DFT results

## free-standing HfO2 slab (parent phase: non-polar orthorhombic Pbcn, orientation: (100), cation layers: 6), indexed with a = 4.9 Å, b = 5.7 Å, c = 5.2 Å, clean slab biaxially strained by -1.5%
LDA on r²SCAN+rVV10 geometries results
remark: not checked against measurements
specific surface energy (mean of both faces, relative to the equally strained crystal): 2.3 J/m²
energy difference ΔE relative to the undeformed monoclinic (P21/c) bulk crystal: 860.4 meV per cation
ΔE_bulk of the parent crystal at the same strain vs. the strain-free m-phase (P21/c): 181.5 meV per cation
absolute vacuum-level difference between the two surfaces: 0.00 eV

## a free-standing (-101) film of 12 cation layers cut from monoclinic (P21/c) ZrO2, bare
r²SCAN+rVV10 results
remark: not checked against measurements
specific surface energy (mean of both faces): 1.7 J/m²
E_rel (reference: bulk monoclinic P21/c): 304.2 meV per cation
absolute vacuum-level difference between the two surfaces: 0.00 eV